Q: What does HSE06 give for Rh3La7 [P63mc, No. 186] (r2SCAN-relaxed structure)?
A: The a-axis ρ₀λ figure of merit in the constant-mean-free-path approximation is 33.0 ×10⁻¹⁶ Ω m², the ρλ along the c axis at constant λ is 24.0 ×10⁻¹⁶ Ω m² and the ρλ (constant λ, from direction-averaged σ) is 29.3 ×10⁻¹⁶ Ω m².

Q: What does r²SCAN give for an O atom (bonded to 2 Ga and 1 Zn; 2.86 Å from the defect) at an O vacancy holding one H (charge -1; as H on metal; the missing O was bonded to 2 Ga and 2 Zn; nearest metals Ga at 1.5 Å, Ga at 1.6 Å, Zn at 1.9 Å, Zn at 2.4 Å and Zn at 2.9 Å) in amorphous ternary oxide containing gallium and zinc in a mole ratio of 1 to 1 (remark: not checked against measurements; a learned potential made the glass; metals trap two of the electrons, and in HSE06 such forms are almost never as stable as charge +1; without the cell's charged background, about 0.2 eV higher per unit of positive charge; with the core hole its sign may differ)?
A: The initial-state chemical shift of the O 1s binding energy from its mean in the defect-free film is -0.21 eV and the defect-induced initial-state shift in the O 1s binding energy of the same atom is -0.06 eV.

Q: What does RPBE give for one adsorbed Ir atom at an A-type step (square, {100}-like step face) on Ir(111) (remark: the same calculation in r2SCAN+rVV10 missed its lab check on barriers)?
A: The upper-terrace surface diffusion activation energy, hop mechanism is 0.374 eV, the migration barrier along the step bottom, by hopping is 1.137 eV, the Ea for step descent by hopping (initial state at the upper step edge) is 0.417 eV, the Ehrlich–Schwoebel barrier for hopping (step-descent saddle energy minus terrace saddle energy) is -0.344 eV, the downhill exchange barrier at the step, from the upper edge is 0.431 eV and the Ehrlich–Schwoebel barrier for exchange (step-descent saddle energy minus terrace saddle energy) is -0.330 eV.

Task: estimate the r²SCAN result for the (H_i–As_Si) defect complex in low quartz (SiO2) (net magnetization 0 μB (q = +2), 1 μB (q = +1)) (remark: it has rearranged away from the named sites; one charge is never the lowest (negative U); the pair isn't bound at some charges; such values missed their lab check).
Answer: relaxation energy in charge state +2, from the equilibrium geometry of charge state +1 2.88 eV and relaxation energy in charge state +1, from the equilibrium geometry of charge state +2 3.01 eV

Task: estimate the r²SCAN result for V_O near the Al2O3/GaN(0001) interface (2.7 Å into the amorphous Al2O3 from interface 1, the Ga face, (0001), of GaN against Al2O3, total charge 0, reaction: the O vacancy + H2 → 2 H on its cations) (remark: one path at one site in one model; not checked against measurements).
Answer: reverse activation energy 1.76 eV

Q: What does LAK give for NiMo3B3 [Cmcm, No. 63] (r2SCAN-optimized geometry with lattice parameters a < b < c)?
A: The a-axis ρ₀λ figure of merit in the constant-mean-free-path approximation is 15.3 ×10⁻¹⁶ Ω m², the (ρ₀λ)_b, constant mean free path is 13.4 ×10⁻¹⁶ Ω m², the ρλ along the c axis at constant λ is 14.8 ×10⁻¹⁶ Ω m² and the ρλ (constant λ, from direction-averaged σ) is 14.4 ×10⁻¹⁶ Ω m².

Task: estimate the optB88-vdW//rev-vdW-DF2 result for O* on Cu(111) (remark: the same calculation in rev-vdW-DF2 missed its lab check).
Answer: formation energy with H2O(g) and H2(g) as reference states 0.60 eV

Q: What does RPBE//rev-vdW-DF2 give for CO_ad → Cad + O_ad on Al/Rh-terminated RhAl(110)?
A: The forward activation barrier from the adsorbed reactant is 3.08 eV and the TS energy vs. gas-phase reactant is 1.56 eV.

Q: What does r2SCAN on PBEsol geometries give for random substitution of aluminum by niobium in NbAl3 [I4/mmm, No. 139] (tetragonal D022, Al-site defect fraction 8%, equivalent to 6.2 in every 100 lattice sites)?
A: The density of states at the Fermi level is 0.29 states/(eV atom).

Task: estimate the B2GP-PLYP-D3(BJ)//ωB97X-D3(BJ) result for F-atom loss on electron ionization of gaseous SOF3 (products: SOF2⁺ + F + 2 e⁻) (remark: not checked against measurements).
Answer: 0 K thermochemical limit for the reaction 13.08 eV

Q: What does GGA-PBEsol give for TiO2 (rutile phase, 16-f.u. supercell, 1 Ti replaced with Zr) (stress-free, space group Fmm2) (remark: not checked against measurements)?
A: The frequency of the lowest optical mode at Γ in the 48-atom cell without LO-TO splitting is 33 cm⁻¹ and the frequency of the hardest optical Γ mode in the 48-atom cell with no LO-TO correction is 798 cm⁻¹.

Task: estimate the PBEsol in Quantum ESPRESSO on r2SCAN+rVV10 geometries result for a substrate-free (100) film of beta-Ga2O3 (C2/m) made up of 6 cationic layers (hkl relative to a 12.2 Å × 3.0 Å × 5.8 Å cell, unpassivated) (remark: not checked against measurements).
Answer: specific surface energy (mean of both faces) 0.60 J m⁻²

Task: estimate the HSE06 on r2SCAN geometries result for a Ga atom (bonded to 5 O at 1.84 to 2.10 Å) in amorphous ternary oxide containing indium and gallium in a mole ratio of 1 to 5 (no defects, quench #1) (remark: such values missed their lab check; a learned potential made the glass).
Answer: C_Q(⁷¹Ga) -17.7 MHz

Task: estimate the transition-state theory on r2SCAN+rVV10 result for the reaction [C6H17N2Si]* + Ru(dmbd)(CO)3 → [C6H17N2Si]Ru(dmbd)(CO)2* + CO (Ru(dmbd)(CO)3 = tricarbonyl(2,3-dimethylbutadiene)ruthenium) at a full inhibitor layer of bis(dimethylamino)dimethylsilane (bound by SiMe2(NMe2)2 → SiC6H17N2* + ½ H2; 1.9 per nm²) on bare Ru(0001) (1.57 nm² cell, gas at 10 Pa) (remark: not checked against measurements; an unconfirmed saddle; with estimated vibrations).
Answer: log10 of the frequency factor for reaction of the adsorbed molecule in s⁻¹ at 250 °C 11.7 and log10 of the forward rate constant from the adsorbed state (s⁻¹) at 250 °C -3.4

Q: What does RPBE give for a single Cu adatom at a close-packed step of Mo(110) (remark: the same calculation in r2SCAN+rVV10 missed its lab check on metal adatoms)?
A: The adatom adsorption energy at the lower step edge, referenced to the isolated atom (negative if bound) is -3.341 eV.

Task: estimate the scalar-relativistic CCSD(T) result for a neutral Ar atom interacting with a neutral Lu atom in vacuum (lowest potential curve found, separated-atom asymptote set to zero) (remark: not checked against measurements).
Answer: V(r = 1.6 Å) 15.15 eV, V(r = 1.8 Å) 7.395 eV, V(r = 2 Å) 3.627 eV, V(r = 2.2 Å) 1.851 eV, V(r = 2.4 Å) 1.022 eV and V(r = 2.6 Å) 0.615 eV